cesium sodium molybdenum fluoride Cs₂NaMoF₆ in Fm-3m by hybrid DFT (HSE06) → magnetization M 0.30 μB per atom
cesium lithium antimonide CsLi₂Sb in Pmmn by DFT (LDA) → average volume per atom 29.2 Å3/atom